Calculated properties

Crystal  Symmetry  Theory  Result
tetragonal CoNi15  P4/mmm, tetragonal  DFT (r2SCAN)  modulus of rigidity 109 GPa; E-modulus 280 GPa; transverse contraction ratio 0.28; density ρ 9.24 g/cm³; bulk modulus under hydrostatic loading 217 GPa; elastic anisotropy index Aᵁ 0.76
orthorhombic CsUWO6  Imma, orthorhombic  r2SCAN+U  effective mass of electrons 1.00 m_e